Computed values

| Formula | System | Method | Remark | Segregation energy of the defect from the CoSi2 lattice interior (negative = trapped at the boundary) [eV] |
|---|---|---|---|---|
| diffusion of the interstitial C along the Σ11 (113)[1-10] symmetric tilt grain boundary in fluorite CoSi2 | - | RPBE | not checked against measurements; the defect's lowest form includes an antisite, and might come apart; some host atoms leave their sites in the lowest form | -0.93 |
| diffusion of the interstitial H along the coincidence interface of Si-terminated CoSi2(111) with N-terminated wurtzite AlN(000-1) | 9:13 coincidence cell, rotation angle 13.9°, AlN strained by 0.7% and 0.7% | r2SCAN | this method missed its lab check; an idealized interface | -1.02 |